Calculated properties

| Formula | Space group | Functional | Remark | ΔEf [eV/atom] |
|---|---|---|---|---|
| HfS5TeW2 | P3m1 | LDA | doubtful: it includes the strain energy of another functional's geometry | -0.9 |
| HfZrFe4 | P-3m1 | LDA | doubtful: it includes the strain energy of another functional's geometry | -0.3 |
| AuGeLiZn2 | I4mm | r²SCAN | - | -0.2 |
| lanthanum disilicate | P21 | PBEsol | - | -3.1 |
| As2CuGa3Se2 | P-4m2 | rev-vdW-DF2 | - | -0.4 |
| AsCrOSi | Pmma | PBEsol | - | -0.6 |
| BaLi2Si | P63/mmc | HSE06 | doubtful: it includes the strain energy of another functional's geometry | -0.3 |
| In4SbAs3Sn4S4 | R3m | HSE06 | doubtful: it includes the strain energy of another functional's geometry | -0.2 |